First-principles data

crystal  symmetry  system  theory  remark  result
adsorbed IrF<sub>6</sub> on Ir(111) with preadsorbed F at 5.8 atoms/nm²  -  slab cell with a surface area of 1.03 nm²  rev-vdW-DF2  -  net Bader charge of the adsorbate -0.82 e; change in work function due to adsorption 0.67 eV; largest harmonic frequency of the adsorbed species 662 cm^-1
clean Ru(0001)  -  (2,4-dimethylpentadienyl)(ethylcyclopentadienyl)ruthenium adsorbed on a full inhibitor layer of bis(dimethylamino)dimethylsilane (bound by SiMe2(NMe2)2 → SiC6H17N2* + ½ H2; 1.9 per nm²), surface cell area 1.57 nm², p = 10 Pa  transition-state theory on rev-vdW-DF2//r²SCAN+rVV10  not checked against measurements; with estimated vibrations  log10(θ) at adsorption-desorption equilibrium for the intact molecule, 250 °C, reactions ignored -9.3
amorphous In2O3  -  In atom (bonded to 6 O; 3.66 Å from the defect) at an O vacancy (charge +2; the missing O was bonded to 3 In; nearest metals In at 2.5 Å, In at 2.7 Å, In at 2.8 Å, In at 2.9 Å and In at 3.6 Å)  DFT-r2SCAN  not checked against measurements; a learned potential made the glass; without the cell's charged background, about 0.2 eV higher per unit of positive charge; with the core hole its sign may differ  In 1s XPS binding energy shift (initial-state approximation) referenced to the mean of all In sites in the defect-free film -0.09 eV; initial-state chemical shift of the In 1s XPS binding energy from the same atom's defect-free value 0.00 eV
the gas-phase protolysis Ir(acac)3 + HCl → Ir(acac)2Cl + Hacac  -  Hacac: acetylacetone (enol), acac: acetylacetonate  PBE0-D3(BJ)//ωB97X-D3(BJ)  the same calculation in ωB97M-V missed its lab check on transition metals' reaction enthalpies  molar reaction enthalpy Δ<sub>r</sub>H at T = 298 K 94.9 kJ/mol
PtMo  No. 51  -  DFT-r2SCAN  not checked against measurements  λ<sub>ep</sub> 0.403; a-axis transport EPC constant 0.402; b-axis transport EPC constant 0.558; λ<sub>tr</sub> along the c axis 0.377; ω<sub>log</sub> 19.0 meV
EtOH adsorbed on a free monolayer of MoS2, with one top S in 16 missing  -  coverage 0.72 per nm², intact  rev-vdW-DF2//r²SCAN+rVV10  not checked against measurements  energy of adsorption, negative when adsorption is favorable -0.32 eV
β-phase Si<sub>3</sub>N<sub>4</sub>(0001) with mixed surface termination, 6.0 NH<sub>2</sub> plus 6.0 NH per nm²  -  etch step (*N)SiF3 + HF(g) + NH3(g) → *NH + NH3(g) + SiF4(g) (HF breaking the last Si-N back bond, with NH3 as the proton's relay; once the site has reacted with 2 HF; the site also has a dative bond), 1.50 nm² slab cell  transition-state theory on rev-vdW-DF2//r²SCAN+rVV10  r2SCAN+rVV10 missed its lab check on barriers; the reference surface relaxed to a lower form  log10 of the rate constant (s⁻¹) from the adsorbed state at 25 °C -0.8; log10 of the rate constant (s⁻¹) from the adsorbed state at 250 °C 4.8; log10 of the rate constant (s⁻¹) from the adsorbed state at 600 °C 7.7
surface reaction SiCl<sub>4</sub>_ads → SiCl<sub>3</sub>_ads + Cl_ads on single-crystal Mo(111)  -  -  RPBE//rev-vdW-DF2  it probably has a faster way to split; no saddle, as the path falls straight to the products; a reactant or product has no intact minimum; further bonds break past the saddle  maximum energy along the proposed reaction path, relative to the gas-phase reactant -1.43 eV
gas-phase electron-impact dissociative ionization IrBr<sub>4</sub> + e⁻ → Br⁺ + IrBr<sub>3</sub> + 2e⁻  -  -  PBE0-D3(BJ)//ωB97X-D3(BJ)  not checked against measurements; a ground state's spin is unsure  0 K thermochemical threshold energy 13.68 eV
Si-Ge cleavage by aqueous HO<sub>2</sub>⁻ (O-O bond preserved) in a Si(GeH<sub>3</sub>)(OH)<sub>2</sub>-GeH<sub>3</sub> cluster representing SiGe  -  3 additional explicit water molecules, 1 M etchant, associative mechanism  LC-ωPBE-D3(BJ)/SMD//B3LYP-D4  this method missed its lab check  free energy of the pre-reaction complex with respect to the isolated reactants at 25 °C -15.0 kJ/mol; free energy of the Si–O bond-forming transition state TS1 relative to the isolated reactants at 25 °C 28.7 kJ/mol; Gibbs free energy at 25 °C of adduct intermediate Int1 referenced to the infinitely separated reactants 6.5 kJ/mol; Gibbs energy at 25 °C of the second transition state, where the silicon–germanium bond breaks, referenced to infinitely separated reactants 19.4 kJ/mol; second-intermediate free energy referenced to the free reactants (bond broken, entering group bonded to the centre, 25 °C) 1.5 kJ/mol; ΔG‡ for H transfer via TS3 measured from the separated reactants at 25 °C 11.0 kJ/mol
wurtzite CoO(0001) with 5.7 bridging OH per nm² (a model of cobalt's native oxide)  -  3-hexyne adsorbed, 1.40 nm² cell, gas at 10 Pa  transition-state theory on HSE06-D3(BJ)//r²SCAN+rVV10  not checked against measurements  log10(θ) at adsorption-desorption equilibrium for the intact molecule, 250 °C, reactions ignored -6.5
diamond cubic Si  Fd-3m  interstitial B, charge +1, no free-carrier scattering, 1e20 defects/cm³  PBEsol (partly with r²SCAN force constants) + T-matrix and Boltzmann transport  the same calculation in r2SCAN missed its lab check on dopants that give free carriers; from a small supercell, whose images affect the defect strongly  mean phonon-defect scattering rate at 1 THz (force-constant perturbation only) 0.022 ns⁻¹; mean phonon-defect scattering rate at 1.5 THz (force-constant perturbation only) 0.15 ns⁻¹; mean phonon-defect scattering rate at 2 THz (force-constant perturbation only) 0.62 ns⁻¹; mean phonon-defect scattering rate at 3 THz (force-constant perturbation only) 18 ns⁻¹; mean phonon-defect scattering rate at 4 THz (force-constant perturbation only) 61 ns⁻¹; mean phonon-defect scattering rate at 6 THz (force-constant perturbation only) 140 ns⁻¹
Ru<sub>4</sub>LaSb<sub>12</sub>  No. 204  cell and coordinates from the r²SCAN meta-GGA  DFT-PBEsol  -  resistivity–mean free path product, constant-λ approximation 37.3 ×10⁻¹⁶ Ω m²
OH-terminated amorphous SiO<sub>2</sub> (4.1 OH nm⁻²)  -  surface O atom (bonded to Si, and to Mo of the adsorbate; accepting an H bond from O; 0.6 Å below the adsorbate-free surface's top heavy atom) beside the adsorbed product of the step O-H* + O-Mo(NtBu)2(NMe2)* → (O)2Mo(NtBu)2* + HNMe2 (earlier: Mo(NtBu)2(NMe2)2 binds at O-H and loses NMe2 as HNMe2), at a coverage of 0.69/nm²  HSE06 ΔSCF on r²SCAN+rVV10 geometries  its lab check passed, but had no case like this; one small patch, and a learned potential made the glass; the surface is metastable, as it has a lower form; the product may have lower forms  oxygen 1s ionisation energy referred to the adsorbate-free surface's vacuum level after calibration against a single measured line 537.25 eV; O 1s binding energy shift relative to the substrate peak -0.92 eV
underdense amorphous InGaZnO<sub>4</sub> of density 4.75 g/cm³  -  In atom (bonded to 5 O and 1 H; to 5 O without the defect; 2.25 Å from the defect) at an O vacancy holding one H (charge +1; as H on metal; the missing O was bonded to 2 Ga and 1 Zn; nearest metals Zn at 2.0 Å, Ga at 2.5 Å, Ga at 3.3 Å, In at 3.6 Å and In at 3.7 Å)  DFT-r2SCAN  such values missed their lab check, which had only other elements; a learned potential made the glass; includes a lasting rearrangement of the glass  ¹¹⁵In NMR quadrupolar coupling parameter C_Q 147 MHz; electric field gradient asymmetry parameter 0.78
hexagonal GaN  -  Va<sub>N</sub> defect, charge 0, spin 1/2, about Cs symmetry, nucleus: Ga with 3 N at 1.94 to 2.00 Å, 2.96 Å from the atom with the most spin  DFT-HSE06  -  nuclear quadrupole coupling constant (NQCC) of gallium-69 24.6 MHz; asymmetry parameter η 0.61; spin-up minus spin-down electron count in the atom's Voronoi cell 0.129 electrons; N<sub>s</sub>↑ − N<sub>s</sub>↓ in the atom's PAW sphere 0.033 electrons; site-projected net spin of p character (PAW sphere) 0.039 electrons; d-projected spin magnetization within the atom's PAW sphere 0.007 electrons
fcc Rh Σ7 (321)[-111] symmetrical tilt boundary containing Cl  -  0.81 nm² per solute atom  DFT-r2SCAN  not checked against measurements; the host has moments that may be an artifact  solute segregation energy at the as-cleaved fracture surface, no redistribution to more stable sites, relative to a substitutional site in bulk Rh (negative means attraction to the surface) -4.41 eV
AlH(CH<sub>3</sub>)F* → AlH(CH<sub>3</sub>)* + F* on the Al-terminated RuAl(100) surface  -  -  rev-vdW-DF2  this method missed its lab check  E<sub>TS</sub> − E<sub>IS</sub>, with the adsorbed reactant as initial state 1.05 eV; transition-state energy referenced to the vapour-phase reactant -1.30 eV
adsorbed Rh(CH<sub>2</sub>CHCH<sub>2</sub>)(CO)<sub>2</sub> on the Si-terminated (011) surface of MnP-type RhSi (axis convention b < a < c)  -  -  detailed balance with unit sticking on rev-vdW-DF2  this method missed its lab check on binding energies  log10 of the rate constant for desorption in s⁻¹ at 200 °C -9.9; log10 of the rate constant for desorption in s⁻¹ at 300 °C -4.8; log10 of the rate constant for desorption in s⁻¹ at 400 °C -1.2
splitting of surface-bound SiH<sub>2</sub>I<sub>2</sub> into surface-bound SiHI<sub>2</sub> and H on the Ni/Si-terminated (111) face of NiSi already carrying 2.6 adsorbed silicon atoms per square nanometer  -  slab cell with a surface area of 1.16 nm²  harmonic transition-state theory on r²SCAN+rVV10//rev-vdW-DF2  the same calculation in rev-vdW-DF2 missed its lab check on clean surfaces' barriers; DFT didn't follow the whole path  log10 k<sub>fwd</sub> (s⁻¹) at 200 °C 8.1; log10 k<sub>fwd</sub> (s⁻¹) at 300 °C 8.8; log10 k<sub>fwd</sub> (s⁻¹) at 400 °C 9.2; base-10 logarithm of the per-site reverse rate constant in s⁻¹ at 300 °C and unit coverages 1.4; log10 of the reaction probability per incident gas molecule at 300 °C -3.1
adsorbate-free Si(001)-(2×1)  -  reaction GeH4(g) → GeH3* + H* (dissociative adsorption; GeH3 goes to the Ga atom and H to the Si atom) at the two atoms of one dimer (bare Si and bare Ga), in-plane supercell area 2.36 nm²  r²SCAN+rVV10  -  ΔZPE‡ (transition state minus adsorbed state) -0.13 eV; ZPE contribution to the saddle-point energy relative to the separated reactants -0.10 eV; zero-point vibrational contribution to ΔE<sub>ads</sub> in the pre-reaction state 0.03 eV; ZPE contribution to the overall reaction energy, from the separated reactants to the product 0.02 eV
gas-phase fragmentation reaction [Ga(NCO)<sub>3</sub>]⁺ → [NCO]⁺ + Ga(NCO)<sub>2</sub>  -  -  ωB97M-V//ωB97X-D3(BJ)  not checked against measurements  D(0 K) 5.05 eV
amorphous In-Ga-Zn oxide (In:Ga:Zn = 1:1:2)  -  O atom (bonded to 1 In and 2 Zn; 3.62 Å from the defect) at an O vacancy holding one H (charge -1; as H on metal; the missing O was bonded to 1 In, 1 Ga and 2 Zn; nearest metals In at 1.7 Å, In at 2.1 Å, Zn at 2.2 Å, Ga at 2.7 Å and Zn at 3.2 Å)  HSE06 on r²SCAN geometries  such values missed their lab check; a learned potential made the glass; metals trap two of the electrons, and in HSE06 such forms are almost never as stable as charge +1; includes a lasting rearrangement of the glass  C_Q(¹⁷O) 5.12 MHz
the reaction SiCl2N(C(CH3)(NCH3))(CH3)* → SiClN(C(CH3)(NCH3))(CH3)* + Cl* on Ru/Si-terminated CsCl-type RuSi(110)  -  -  optB88-vdW//rev-vdW-DF2  not checked against measurements  reaction energy E<sub>rxn</sub>, non-interacting separate adsorbates 0.37 eV
Au monomer at an A step, the kind with square microfacets, on Au(111)  -  -  r²SCAN+rVV10  -  d<sub>NN</sub>(Au) at the step foot 2.71 Å; AIM atomic charge at the step's foot -0.05 e; absolute value of the Hirshfeld magnetic moment at the step's foot 0.00 μB
Ti solute at the Σ13 (431)/[-111] symmetrical tilt grain boundary of fcc Cu  -  0.98 nm² per solute atom  DFT-PBEsol  only its sign in r2SCAN was checked against measurements  Δ(2γ_int) per solute atom in the Rice-Wang model, solute at its most stable site on either fracture surface (negative = embrittling) 0.29 eV
H interstitial at the a-SiO<sub>2</sub>/a-InGaZnO<sub>4</sub> interface, structural model 2  -  distance to interface 1 = 1.5 Å, in a-SiO<sub>2</sub>, CN(O) = 1 at q = +1, CN(O) = 1 at q = -1  DFT-HSE06  one site in one model; one charge is only metastable; includes a wider rearrangement of the stack; the H stays a proton, with its electrons on the stack's own atoms; this method missed its lab check  0/-1 trap level above the valence band edge of amorphous InGaZnO<sub>4</sub> 2.64 eV; trap depth below the conduction band of amorphous InGaZnO<sub>4</sub>, 0/-1 transition -0.02 eV; 0/-1 trap level above the valence band edge of amorphous SiO<sub>2</sub> 4.03 eV; trap depth below the conduction band of amorphous SiO<sub>2</sub>, 0/-1 transition 3.44 eV
reaction Al(CH3CH(CH2)CH3)2(iPr-amd)* → Al(CH3CH(CH2)CH3)2* + iPr-amd* on Al-terminated θ-CuAl2(001)  -  iPr-amd: N,N'-diisopropylacetamidinate  optB88-vdW//rev-vdW-DF2  this method puts whole depositions too far uphill  reaction energy E<sub>rxn</sub>, non-interacting separate adsorbates -0.30 eV
amorphous multicomponent oxide with In, Ga and Zn cations in a mole ratio of 3:1:1  -  O atom (bonded to 4 In; 3.12 Å from the defect) at an O vacancy holding two H (charge 0; as two H on metals; the missing O was bonded to 3 In; nearest metals In at 2.0 Å, In at 2.2 Å, In at 2.5 Å, Zn at 2.6 Å and In at 3.6 Å)  DFT-r2SCAN  such values missed their lab check; a learned potential made the glass  C_Q(¹⁷O) 3.87 MHz; electric field gradient asymmetry parameter 0.59
perovskite-phase SrTiO<sub>3</sub> with La occupying 1 of the Sr sites and Al occupying 1 of the Ti sites in 4 formula units  -  (110) film strained to lattice-match SrRuO<sub>3</sub>, minimum-energy configuration among those sampled, P1 space group  DFT-PBEsol  not checked against measurements; for one orientation of the dopants  strain-induced energy change ΔE from the zero-stress state 11.4 meV per formula unit; average in-plane stress (tensile positive) 3.2 GPa; ε<sub>biaxial</sub> (positive in tension) 1.04 %
silyl-transfer reaction AlH(CH<sub>3</sub>)<sub>2</sub> + SiH<sub>4</sub> → Al(SiH<sub>3</sub>)(CH<sub>3</sub>)<sub>2</sub> + H<sub>2</sub> in the gas phase  -  -  transition-state theory with Eckart tunneling on ωB97M-V//ωB97X-D3(BJ)  not checked against measurements  log10 k at 100 °C (high-pressure limit, k in cm³ molecule⁻¹ s⁻¹) -28.4; log10 k at 200 °C (high-pressure limit, k in cm³ molecule⁻¹ s⁻¹) -25.2; log10 k at 300 °C (high-pressure limit, k in cm³ molecule⁻¹ s⁻¹) -23.0; log10 k at 400 °C (high-pressure limit, k in cm³ molecule⁻¹ s⁻¹) -21.5
H-covered Si(001)-2×1 with unrebonded SB steps  -  reaction H* + H* → H2(g) (recombinative desorption) at two neighbouring atoms of a step's edge (Ge-H and Ge-H), 4.73 nm² cell  transition-state theory on RPBE//r²SCAN+rVV10  r2SCAN+rVV10 missed its lab check on barriers; a spin crossing wasn't calculated; a state with two lone dangling bonds may have a lower, spin-polarized form  log10 of the rate constant in s⁻¹ at 400 °C 1.4; log10 of the rate constant in s⁻¹ at 600 °C 4.3; log10 of the rate constant in s⁻¹ at 800 °C 6.1; log10 of the rate constant in s⁻¹ at 1000 °C 7.3